DFT results

[r²SCAN] In2 Ir12 Si7 in P-6: average volume per atom = 14.8 Å³/atom
[r2SCAN+rVV10] Li2Cd3Br8 in C2/m: ⟨q_Bader⟩(Li) = 0.90 e, ⟨q_Bader⟩(Cd) = 1.09 e, ⟨q_Bader⟩(Br) = -0.64 e
[r²SCAN] Hg1 O3 Te1 in P-1: bulk modulus K = 32 GPa
[r2SCAN+U] NaFe(SO4)2 in C2/m: elastic constant C46 = -9.8 GPa
[r2SCAN+rVV10] La4BiTe3 in Cmmm: E_F-referenced center of mass of the occupied Bi 6p partial DOS = -2.45 eV, number of 5s electrons per tellurium atom in filled states = 1.6, E_F-referenced center of mass of the occupied Te 5s partial DOS = -12.25 eV, number of 5p electrons per tellurium atom in filled states = 4.4, E_F-referenced center of mass of the occupied Te 5p partial DOS = -4.02 eV
[r²SCAN] Y3Pd5 in P-62m: electric field gradient V_zz at Y = -5.14 ×10²¹ V/m², EFG asymmetry (Y) = 0.51
[r²SCAN] C1 La2 Pd1 Ru1 in P4/mmm: reflectance (λ = 450 nm) = 44 %, reflectance (λ = 550 nm) = 51 %, reflectance (λ = 633 nm) = 54 %, reflectance (λ = 650 nm) = 55 %
[r2SCAN+rVV10] Ce1 Cs1 Te4 in P4/nbm: E above hull = 3 meV atom⁻¹, energy of cohesion = 3.68 eV atom⁻¹, crystal density = 5.63 g cm⁻³, SOC-corrected formation energy = -1.148 eV atom⁻¹